We ran DFT (r2SCAN) on LiAgTaNbO6 (space group R3) and found that its B_0 is 116 GPa.